Relaxed structures from a DFT study of Si on Hf's site near the interface of monoclinic HfO2(001) on amorphous SiO2

They can include metastable forms and reference structures, such as a clean host or a free molecule. Learned potentials proposed many of the starting structures, and made any amorphous part.

A periodic cell (Hf49O178Si40, charge -2), relaxed in r2SCAN:
267
Lattice="11.4649 0 0 0.1224 11.5557 0 0 0 26.6217" pbc="T T T"
O 10.549 1.781 0.074
O 0.512 4.04 0.061
O 1.046 6.653 0.079
O 2.915 8.668 0.142
O 7.879 8.858 0.107
O 3.494 11.307 0.131
O 5.719 4.491 0.298
O 2.72 2.261 0.387
Si 4.579 5.696 0.471
O 0.575 9.224 0.519
O 7.445 0.189 0.601
O 9.586 5.263 0.6
Hf 5.662 11.366 0.678
O 5.45 6.995 0.752
Hf 10.009 8.988 0.953
Hf 0.772 2.234 1.251
Hf 9.102 0.772 1.377
Hf 4.596 3.024 1.437
Hf 7.686 4.515 1.437
O 3.629 4.961 1.609
Hf 0.165 5.616 1.562
Hf 2.411 10.006 1.569
O 8.195 2.627 1.665
Hf 6.791 8.027 1.712
O 1.194 0.322 1.771
O 5.8 9.746 1.887
O 10.615 7.353 2.01
O 5.4 1.355 2.346
O 7.729 6.26 2.448
O 10.113 10.696 2.376
O 0.909 3.786 2.534
O 10.791 1.772 2.734
O 5.917 3.956 2.726
O 8.591 8.697 2.713
O 3.21 8.481 2.755
O 3.822 10.974 2.816
O 1.565 6.255 2.925
O 3.379 2.803 3.131
O 8.151 0.604 3.262
O 10.302 5.119 3.256
O 1.122 9.723 3.258
O 5.879 7.591 3.507
Hf 7.208 2.458 3.603
Hf 0.337 11.552 3.625
Hf 2.605 4.676 3.677
Hf 9.492 6.98 3.711
Hf 4.789 9.33 3.761
Hf 3.975 1.04 4.019
Hf 6.373 5.595 4.115
Hf 1.778 7.952 4.133
Hf 8.654 10.356 4.062
Hf 10.87 3.381 4.153
O 1.931 0.763 4.437
O 6.654 10.077 4.445
O 4.32 5.352 4.479
O 8.933 2.95 4.597
O 11.204 7.578 4.588
O 5.855 1.369 5.027
O 10.532 10.578 5.047
O 1.332 3.676 5.095
O 8.268 5.934 5.144
O 3.675 8.239 5.245
O 11.179 1.485 5.359
O 6.629 3.808 5.368
O 2.086 6.101 5.446
O 8.933 8.414 5.382
O 4.364 10.742 5.368
O 3.587 2.103 5.876
O 1.364 9.02 5.925
O 8.284 11.341 5.927
O 10.528 4.405 5.986
O 5.99 6.566 6.041
Hf 1.605 1.745 6.27
Hf 8.513 4.071 6.33
Hf 10.846 8.646 6.323
Hf 6.292 10.991 6.259
Hf 3.973 6.359 6.353
Hf 9.914 0.445 6.686
Hf 5.334 2.746 6.67
Hf 0.8 5.087 6.778
Hf 7.704 7.352 6.757
Hf 3.119 9.656 6.754
O 6.711 9.136 7.095
O 2.168 11.471 7.075
O 9.015 2.267 7.183
O 4.39 4.533 7.153
O 11.334 6.882 7.249
O 10.89 10.309 7.646
O 6.231 1.069 7.66
O 1.661 3.373 7.719
O 8.596 5.67 7.791
O 4.019 7.959 7.805
O 4.793 10.536 7.945
O 0.114 1.306 7.969
O 7.031 3.643 7.987
O 9.363 8.215 8.039
O 2.464 5.926 8.059
O 8.826 0.092 8.522
O 4.272 2.418 8.523
O 2.008 9.302 8.52
O 11.165 4.724 8.644
O 6.671 7.04 8.691
Hf 7.923 1.887 8.891
Hf 5.682 8.817 8.926
Hf 1.098 11.125 8.87
Hf 3.338 4.207 8.954
Hf 10.247 6.532 9.054
Hf 4.72 0.604 9.271
Hf 9.392 9.854 9.335
Hf 0.173 2.906 9.362
Hf 7.119 5.213 9.41
Hf 2.514 7.557 9.443
O 2.726 0.235 9.696
O 7.412 9.535 9.735
O 9.652 2.435 9.9
O 5.112 4.891 9.868
O 0.544 7.118 9.93
O 11.265 10.127 10.209
O 6.599 0.837 10.258
O 2.033 3.171 10.309
O 8.968 5.394 10.424
O 4.439 7.732 10.416
O 7.34 3.299 10.534
O 5.153 10.228 10.521
O 0.476 0.993 10.555
O 2.839 5.596 10.641
O 9.701 7.917 10.745
O 4.331 1.629 11.077
O 2.119 8.866 11.117
O 8.977 10.969 11.14
O 11.266 3.882 11.273
Hf 2.332 1.204 11.523
O 6.726 6.129 11.542
Hf 9.226 3.642 11.583
Hf 4.725 5.928 11.615
Hf 7.075 10.455 11.596
Hf 0.129 8.268 11.701
Hf 6.147 2.198 11.783
Hf 10.758 11.544 11.822
Hf 3.859 9.475 11.898
Hf 1.573 4.59 12.018
Hf 8.437 7.029 12.357
O 7.563 8.764 12.39
O 3.055 11.161 12.397
O 5.023 3.845 12.502
O 1.477 6.896 12.569
O 11.018 9.853 12.724
O 9.655 1.65 12.821
O 2.546 2.887 12.85
O 7.214 0.672 12.887
O 7.621 3.08 13.05
O 4.013 7.749 13.036
O 9.383 4.931 13.111
O 5.483 10.489 13.096
O 0.698 0.658 13.157
O 10.505 7.08 13.186
O 3.31 5.408 13.269
Si 4.006 3.085 13.537
O 4.777 1.578 13.628
Si 8.256 1.71 13.645
Si 2.728 6.894 13.586
O 0.517 4.796 13.672
Si 10.621 5.59 13.939
Si 5.035 0.027 14.239
O 1.603 9.807 14.272
O 8.093 6.922 14.361
Si 0.831 11.274 14.457
O 3.881 3.513 15.05
O 2.297 7.383 15.08
O 3.948 10.986 15.101
O 10.798 11.021 15.085
O 8.196 1.684 15.276
O 6.139 0.23 15.398
O 10.439 5.395 15.549
Si 1.599 8.775 15.533
O 8.943 9.124 15.58
O 1.537 0.4 15.705
Si 8.227 7.658 15.763
O 11.509 8.613 15.933
Si 10.352 9.763 16.014
Si 6.888 1.377 16.23
Si 2.901 11.095 16.305
O 5.982 2.723 16.445
O 6.762 7.835 16.411
Si 4.588 3.57 16.481
O 2.417 9.58 16.697
O 4.768 5.146 16.779
O 9.027 6.895 16.987
Si 10.261 5.859 17.079
O 3.503 2.956 17.502
O 10.269 10.29 17.527
O 3.413 0.298 17.574
O 0.141 6.593 17.605
O 4.562 7.709 17.643
O 7.22 0.775 17.698
Si 6.076 8.313 17.772
Si 4.192 6.147 17.919
O 6.319 9.901 17.852
O 2.612 5.987 18.111
O 10.029 4.68 18.218
Si 3.069 1.673 18.367
O 1.495 1.684 18.705
Si 7.039 11.074 18.706
Si 1.206 6.375 18.789
Si 10.077 10.559 19.093
O 6.635 7.705 19.184
O 4.962 5.668 19.256
O 8.471 10.664 19.367
O 10.736 0.361 19.474
O 3.98 1.732 19.681
Si 10.715 4.378 19.691
O 0.663 5.176 19.731
O 1.364 7.718 19.651
Si 0.386 1.455 19.871
O 5.951 11.38 19.86
O 11.023 2.829 19.996
O 10.761 9.365 19.955
Si 6.128 6.44 20.057
O 7.377 5.465 20.306
Si 0.752 8.911 20.534
O 1.825 10.137 20.459
Si 4.827 0.791 20.677
O 9.788 4.87 20.923
O 1.192 1.001 21.223
O 5.847 1.737 21.479
O 5.446 6.833 21.482
O 3.814 11.553 21.549
Si 8.318 5.031 21.553
Si 2.209 11.232 21.61
O 5.201 4.208 21.971
O 7.736 3.61 22.131
O 0.609 8.458 22.078
Si 6.235 3.016 22.367
Si 5.014 5.71 22.572
O 8.274 6.212 22.675
O 1.757 10.584 23.035
O 3.528 5.876 23.131
Si 0.804 9.292 23.467
O 5.992 5.815 23.847
O 6.069 2.458 23.88
Si 7.384 6.606 24.001
O 10.817 9.785 23.951
O 7.08 8.163 24.241
O 10.123 0.679 24.299
O 11.376 2.92 24.406
O 1.634 4.846 24.396
Si 3.19 5.125 24.539
O 8.298 10.369 24.459
O 3.6 1.273 24.587
O 1.407 8.37 24.628
O 4.021 3.754 24.702
O 10.575 5.376 24.785
Si 9.821 10.735 24.786
Si 4.803 2.357 24.873
Si 0.297 4.341 25.097
Si 11.143 1.538 25.178
O 8.082 5.981 25.304
Si 7.258 9.418 25.287
O 1.141 0.86 25.536
O 5.924 10.225 25.647
O 3.657 5.999 25.794
Si 9.606 6.142 25.838
Si 2.731 0.982 25.939
O 10.016 7.672 26.006
Si 1.493 8.139 26.259
O 5.289 1.898 26.36
O 9.982 10.739 26.395

A periodic cell (Hf49O178Si40, charge -1, net moment 1 μB), relaxed in r2SCAN:
267
Lattice="11.4649 0 0 0.1224 11.5557 0 0 0 26.6217" pbc="T T T"
O 0.52 4.039 0.045
O 10.509 1.807 0.066
O 1.061 6.659 0.074
O 2.928 8.676 0.142
O 7.896 8.857 0.11
O 3.497 11.319 0.138
O 5.747 4.499 0.315
O 2.77 2.279 0.461
Si 4.599 5.71 0.475
O 0.59 9.228 0.516
O 7.441 0.197 0.607
O 9.614 5.278 0.564
O 5.473 7.01 0.728
Hf 5.661 11.353 0.682
Hf 10.031 8.991 0.952
Hf 0.764 2.221 1.227
Hf 7.746 4.499 1.294
Hf 9.108 0.762 1.365
Hf 4.638 3.044 1.469
Hf 0.19 5.613 1.547
O 3.696 4.973 1.649
Hf 2.412 10.008 1.564
O 8.2 2.629 1.69
Hf 6.815 8.022 1.7
O 1.186 0.317 1.767
O 5.82 9.734 1.894
O 10.623 7.342 1.997
O 5.441 1.378 2.377
O 7.707 6.2 2.441
O 10.103 10.69 2.384
O 0.933 3.769 2.526
O 10.782 1.768 2.717
O 8.599 8.667 2.717
O 6.103 3.966 2.76
O 3.212 8.489 2.755
O 3.844 10.987 2.8
O 1.576 6.252 2.917
O 3.452 2.838 3.176
O 10.31 5.107 3.227
O 8.133 0.572 3.266
O 1.124 9.725 3.259
O 5.876 7.583 3.5
Hf 7.169 2.341 3.641
Hf 0.327 11.55 3.622
Hf 2.59 4.677 3.698
Hf 9.501 6.96 3.698
Hf 4.785 9.339 3.76
Hf 3.962 1.035 4.035
Hf 10.868 3.373 4.134
Hf 6.319 5.663 4.139
Hf 1.776 7.953 4.133
Hf 8.655 10.317 4.079
O 1.923 0.778 4.422
O 8.881 3.008 4.514
O 4.316 5.373 4.478
O 6.652 10.052 4.455
O 11.201 7.567 4.579
O 5.865 1.347 5.023
O 10.53 10.567 5.047
O 1.321 3.667 5.092
O 8.225 5.926 5.106
O 3.672 8.237 5.243
O 11.154 1.485 5.342
O 6.614 3.796 5.355
O 2.078 6.088 5.443
O 8.931 8.398 5.379
O 4.359 10.742 5.364
O 3.587 2.073 5.894
O 1.359 9.003 5.925
O 8.277 11.321 5.925
O 10.506 4.394 5.96
O 5.968 6.578 6.04
Hf 1.588 1.739 6.275
Hf 8.491 4.064 6.326
Hf 10.843 8.632 6.329
Hf 6.286 10.967 6.276
Hf 3.943 6.365 6.38
Hf 9.907 0.428 6.69
Hf 5.324 2.751 6.689
Hf 0.779 5.075 6.782
Hf 7.699 7.348 6.766
Hf 3.109 9.652 6.761
O 8.978 2.249 7.137
O 4.379 4.532 7.147
O 6.708 9.125 7.1
O 2.148 11.461 7.058
O 11.323 6.87 7.243
O 10.881 10.292 7.646
O 6.213 1.058 7.652
O 1.651 3.362 7.711
O 8.582 5.66 7.766
O 4.007 7.952 7.808
O 4.786 10.522 7.943
O 0.1 1.299 7.955
O 7.018 3.636 7.981
O 9.352 8.203 8.036
O 2.451 5.919 8.056
O 8.822 0.087 8.518
O 4.275 2.425 8.531
O 2.002 9.3 8.52
O 11.153 4.714 8.629
O 6.666 7.034 8.685
Hf 7.913 1.879 8.889
Hf 5.673 8.809 8.941
Hf 1.087 11.12 8.873
Hf 3.328 4.206 8.966
Hf 10.236 6.525 9.061
Hf 4.708 0.6 9.275
Hf 9.385 9.843 9.343
Hf 0.164 2.9 9.364
Hf 7.106 5.206 9.417
Hf 2.503 7.554 9.457
O 2.712 0.243 9.681
O 7.401 9.533 9.731
O 9.639 2.44 9.874
O 5.101 4.891 9.865
O 0.533 7.107 9.928
O 6.593 0.836 10.249
O 11.26 10.124 10.208
O 2.026 3.172 10.305
O 8.963 5.385 10.405
O 4.436 7.731 10.415
O 0.464 0.992 10.549
O 7.332 3.294 10.528
O 5.142 10.228 10.52
O 2.833 5.597 10.643
O 9.692 7.915 10.739
O 4.322 1.62 11.074
O 2.114 8.85 11.118
O 8.97 10.962 11.137
O 11.257 3.873 11.264
Hf 2.32 1.203 11.525
O 6.72 6.119 11.533
Hf 9.217 3.633 11.582
Hf 4.717 5.921 11.627
Hf 7.065 10.456 11.599
Hf 0.119 8.257 11.709
Hf 6.136 2.194 11.785
Hf 10.753 11.536 11.828
Hf 3.857 9.466 11.905
Hf 1.562 4.587 12.026
Hf 8.423 7.028 12.368
O 7.542 8.761 12.382
O 3.039 11.15 12.376
O 5.013 3.844 12.496
O 1.469 6.883 12.574
O 11.005 9.841 12.72
O 9.644 1.652 12.805
O 2.539 2.884 12.848
O 7.209 0.669 12.88
O 7.612 3.076 13.045
O 4.01 7.726 13.026
O 9.366 4.932 13.099
O 5.471 10.493 13.093
O 0.693 0.655 13.152
O 10.494 7.073 13.18
O 3.297 5.395 13.275
Si 3.998 3.087 13.541
O 4.774 1.58 13.619
Si 8.251 1.708 13.643
Si 2.721 6.885 13.593
O 0.494 4.783 13.665
Si 10.603 5.584 13.939
Si 5.032 0.03 14.243
O 1.599 9.812 14.269
O 8.085 6.927 14.361
Si 0.832 11.281 14.463
O 3.879 3.508 15.055
O 2.296 7.389 15.08
O 3.939 10.995 15.095
O 10.795 11.026 15.078
O 8.197 1.681 15.271
O 6.138 0.234 15.395
O 10.423 5.393 15.545
Si 1.597 8.781 15.534
O 8.943 9.129 15.568
O 1.535 0.408 15.707
Si 8.224 7.667 15.765
O 11.507 8.619 15.929
Si 10.349 9.768 16.011
Si 6.889 1.379 16.232
Si 2.901 11.104 16.309
O 5.988 2.728 16.44
O 6.76 7.848 16.41
Si 4.594 3.574 16.485
O 2.417 9.587 16.695
O 4.772 5.152 16.777
O 9.028 6.903 16.985
Si 10.258 5.862 17.079
O 3.514 2.963 17.512
O 10.263 10.293 17.523
O 3.418 0.307 17.573
O 0.145 6.59 17.593
O 4.564 7.712 17.648
O 7.218 0.777 17.698
Si 6.076 8.318 17.777
Si 4.194 6.149 17.921
O 6.315 9.905 17.862
O 2.614 5.989 18.109
O 10.023 4.686 18.218
Si 3.074 1.68 18.372
O 1.5 1.689 18.704
Si 7.039 11.079 18.712
Si 1.207 6.376 18.783
Si 10.076 10.564 19.09
O 6.643 7.702 19.182
O 4.963 5.669 19.259
O 8.473 10.669 19.37
O 10.74 0.364 19.468
O 1.36 7.72 19.646
O 3.981 1.734 19.69
Si 10.716 4.38 19.687
O 0.663 5.179 19.725
Si 0.388 1.459 19.866
O 5.957 11.39 19.87
O 11.023 2.832 19.993
O 10.762 9.37 19.954
Si 6.134 6.439 20.055
O 7.377 5.458 20.31
Si 0.752 8.914 20.528
O 1.829 10.136 20.463
Si 4.828 0.794 20.686
O 9.794 4.871 20.926
O 1.192 1.005 21.221
O 5.841 1.738 21.501
O 5.461 6.833 21.486
O 3.692 0 21.56
Si 8.325 5.029 21.55
Si 2.209 11.238 21.609
O 5.209 4.21 21.999
O 7.744 3.612 22.143
O 0.608 8.461 22.077
Si 6.246 3.015 22.38
Si 5.029 5.718 22.58
O 8.284 6.213 22.675
O 1.75 10.597 23.041
O 3.546 5.89 23.149
Si 0.812 9.293 23.46
O 6.094 2.459 23.902
O 6.002 5.831 23.862
Si 7.395 6.619 23.992
O 10.826 9.772 23.973
O 7.099 8.177 24.238
O 10.157 0.671 24.295
O 11.342 2.945 24.388
O 1.662 4.822 24.392
Si 3.211 5.13 24.547
O 8.309 10.389 24.478
O 3.612 1.302 24.62
O 1.425 8.373 24.622
O 4.059 3.773 24.733
O 10.612 5.414 24.76
Si 9.839 10.737 24.792
Si 4.831 2.372 24.893
Si 0.309 4.353 25.078
Si 11.13 1.573 25.178
O 8.104 6.009 25.305
Si 7.273 9.423 25.287
O 1.147 0.973 25.618
O 5.934 10.22 25.664
O 3.651 5.998 25.819
Si 9.639 6.175 25.805
Si 2.757 1.024 25.977
O 10.042 7.701 25.991
Si 1.51 8.145 26.247
O 5.303 1.912 26.392
O 9.991 10.755 26.408

A periodic cell (Hf49O178Si40), relaxed in r2SCAN:
267
Lattice="11.4649 0 0 0.1224 11.5557 0 0 0 26.6217" pbc="T T T"
O 10.494 1.823 0.043
O 0.534 4.038 0.035
O 1.049 6.659 0.062
O 2.929 8.662 0.148
O 3.499 11.31 0.128
O 5.771 4.479 0.22
O 7.921 8.894 0.153
Si 4.626 5.719 0.42
O 2.782 2.269 0.476
O 0.586 9.228 0.486
O 7.423 0.265 0.59
O 9.624 5.237 0.59
O 5.573 6.969 0.672
Hf 5.657 11.34 0.66
Hf 10.039 8.997 0.95
Hf 7.67 4.564 1.116
Hf 0.751 2.217 1.212
Hf 9.102 0.794 1.344
Hf 4.619 3.035 1.448
O 8.212 2.759 1.639
O 3.774 4.977 1.615
Hf 0.21 5.612 1.552
Hf 2.407 10.006 1.557
Hf 6.839 8.026 1.718
O 1.178 0.316 1.756
O 5.824 9.72 1.877
O 10.627 7.338 1.985
O 5.452 1.411 2.374
O 7.734 6.11 2.417
O 10.073 10.7 2.365
O 0.949 3.757 2.521
O 10.766 1.772 2.695
O 6.253 4.01 2.716
O 8.602 8.642 2.729
O 3.214 8.5 2.752
O 3.859 10.997 2.781
O 1.608 6.249 2.902
O 8.131 0.605 3.24
O 3.485 2.863 3.174
O 10.36 5.125 3.246
O 1.115 9.725 3.242
O 5.885 7.577 3.482
Hf 0.319 11.552 3.612
Hf 7.126 2.317 3.654
Hf 2.57 4.672 3.729
Hf 9.524 6.954 3.708
Hf 4.782 9.348 3.757
Hf 3.945 1.035 4.041
Hf 10.854 3.37 4.127
Hf 1.781 7.957 4.133
Hf 8.65 10.324 4.074
Hf 6.297 5.679 4.154
O 1.913 0.788 4.405
O 8.837 3.068 4.448
O 6.649 10.055 4.438
O 4.312 5.371 4.468
O 11.211 7.569 4.573
O 5.854 1.342 5.013
O 10.523 10.574 5.03
O 1.308 3.668 5.091
O 8.21 5.934 5.088
O 3.675 8.241 5.235
O 11.137 1.492 5.323
O 6.585 3.792 5.339
O 2.074 6.085 5.438
O 8.939 8.403 5.377
O 4.355 10.748 5.351
O 3.574 2.072 5.887
O 1.359 9.005 5.914
O 8.267 11.328 5.901
O 10.489 4.376 5.957
O 5.958 6.583 6.037
Hf 1.571 1.74 6.28
Hf 8.472 4.068 6.321
Hf 10.842 8.633 6.335
Hf 6.279 10.963 6.281
Hf 3.929 6.369 6.394
Hf 9.898 0.429 6.688
Hf 5.306 2.755 6.701
Hf 0.761 5.074 6.791
Hf 7.698 7.355 6.771
Hf 3.102 9.655 6.765
O 2.139 11.463 7.046
O 8.95 2.244 7.101
O 4.368 4.536 7.143
O 6.705 9.128 7.092
O 11.313 6.87 7.234
O 6.199 1.054 7.639
O 10.873 10.292 7.634
O 1.642 3.357 7.706
O 8.572 5.658 7.749
O 3.998 7.951 7.804
O 0.086 1.299 7.942
O 4.778 10.519 7.935
O 7.005 3.637 7.97
O 9.345 8.201 8.035
O 2.44 5.918 8.051
O 8.81 0.087 8.502
O 4.268 2.429 8.53
O 1.993 9.302 8.514
O 11.149 4.717 8.623
O 6.663 7.037 8.677
Hf 7.902 1.881 8.884
Hf 5.665 8.809 8.947
Hf 1.078 11.122 8.874
Hf 3.319 4.211 8.975
Hf 10.226 6.526 9.07
Hf 4.697 0.599 9.278
Hf 9.375 9.845 9.347
Hf 0.156 2.9 9.368
Hf 7.097 5.209 9.42
Hf 2.493 7.555 9.466
O 2.7 0.249 9.672
O 7.392 9.534 9.727
O 9.628 2.447 9.852
O 5.093 4.896 9.859
O 0.523 7.106 9.925
O 6.586 0.842 10.238
O 11.253 10.13 10.199
O 2.021 3.176 10.303
O 8.959 5.378 10.388
O 4.433 7.736 10.409
O 0.454 0.996 10.544
O 7.323 3.296 10.52
O 5.133 10.232 10.515
O 2.829 5.603 10.642
O 9.685 7.914 10.739
O 4.313 1.618 11.07
O 2.107 8.844 11.117
O 8.964 10.965 11.128
O 11.248 3.87 11.258
Hf 2.311 1.207 11.53
O 6.718 6.12 11.528
Hf 9.209 3.633 11.58
Hf 4.712 5.921 11.634
Hf 7.058 10.46 11.601
Hf 0.11 8.249 11.718
Hf 6.128 2.196 11.784
Hf 10.748 11.536 11.83
Hf 3.853 9.466 11.908
Hf 1.553 4.589 12.035
Hf 8.413 7.034 12.389
O 7.531 8.766 12.384
O 3.026 11.146 12.362
O 5.006 3.85 12.487
O 1.463 6.875 12.573
O 10.993 9.836 12.713
O 9.637 1.657 12.79
O 7.205 0.671 12.872
O 2.537 2.887 12.851
O 7.605 3.076 13.037
O 4.005 7.717 13.018
O 0.691 0.653 13.149
O 9.354 4.937 13.091
O 5.46 10.502 13.087
O 10.488 7.07 13.187
O 3.289 5.391 13.275
Si 3.997 3.098 13.546
O 4.773 1.589 13.615
Si 8.247 1.708 13.638
Si 2.714 6.882 13.596
O 0.478 4.776 13.664
Si 10.588 5.578 13.948
Si 5.03 0.039 14.243
O 1.593 9.813 14.267
O 8.09 6.936 14.377
Si 0.832 11.284 14.467
O 3.896 3.531 15.056
O 2.29 7.39 15.077
O 3.933 11.009 15.089
O 10.791 11.03 15.069
O 8.2 1.679 15.263
O 6.142 0.234 15.389
Si 1.594 8.784 15.537
O 10.404 5.372 15.551
O 8.941 9.141 15.574
O 1.532 0.408 15.712
Si 8.241 7.673 15.785
O 11.506 8.629 15.942
Si 10.348 9.78 16.016
Si 6.894 1.377 16.23
Si 2.902 11.106 16.312
O 5.994 2.725 16.437
O 6.781 7.829 16.443
Si 4.605 3.575 16.493
O 2.426 9.586 16.691
O 4.796 5.144 16.812
O 9.074 6.927 16.995
Si 10.28 5.858 17.088
O 3.517 2.956 17.506
O 10.266 10.318 17.523
O 3.42 0.303 17.578
O 0.204 6.545 17.563
O 7.226 0.776 17.695
O 4.587 7.703 17.687
Si 6.096 8.319 17.802
O 6.324 9.908 17.863
Si 4.234 6.138 17.965
O 2.659 5.966 18.174
O 10.023 4.712 18.256
Si 3.077 1.679 18.374
O 1.504 1.689 18.71
Si 7.045 11.082 18.711
Si 1.231 6.367 18.791
Si 10.078 10.575 19.093
O 6.674 7.727 19.217
O 5.03 5.669 19.295
O 8.476 10.676 19.376
O 10.741 0.372 19.482
O 1.357 7.731 19.628
O 3.985 1.736 19.693
Si 10.727 4.392 19.717
O 0.669 5.195 19.754
Si 0.392 1.465 19.873
O 5.963 11.393 19.869
O 11.034 2.84 20.003
O 10.759 9.375 19.952
Si 6.18 6.465 20.095
O 7.434 5.511 20.391
Si 0.75 8.917 20.517
O 1.826 10.14 20.462
Si 4.826 0.787 20.684
O 9.826 4.861 20.986
O 1.196 1.01 21.23
O 5.832 1.722 21.522
O 5.498 6.849 21.53
Si 8.361 5.008 21.614
Si 2.21 11.239 21.606
O 3.816 11.549 21.56
O 5.228 4.212 21.995
O 0.607 8.462 22.069
O 7.756 3.579 22.154
Si 6.249 3.006 22.377
Si 5.04 5.713 22.584
O 8.319 6.12 22.821
O 1.754 10.596 23.043
O 3.546 5.884 23.127
Si 0.824 9.288 23.45
O 6.08 2.482 23.914
O 5.975 5.789 23.909
O 10.845 9.759 23.997
Si 7.382 6.527 24.093
O 10.16 0.665 24.282
O 7.146 8.091 24.344
O 11.361 2.942 24.371
O 1.636 4.874 24.381
Si 3.193 5.143 24.525
O 8.32 10.352 24.47
O 3.596 1.296 24.612
O 1.444 8.36 24.609
O 4.008 3.768 24.745
O 10.57 5.381 24.768
Si 9.846 10.73 24.786
Si 4.804 2.376 24.88
Si 0.305 4.352 25.068
Si 11.129 1.574 25.161
Si 7.3 9.401 25.309
O 8.042 5.873 25.456
O 1.142 0.987 25.64
O 5.954 10.197 25.668
O 3.659 6.021 25.791
Si 9.634 6.139 25.837
Si 2.755 1.019 25.976
O 9.984 7.673 25.988
Si 1.515 8.139 26.23
O 5.277 1.911 26.384
O 9.98 10.77 26.407
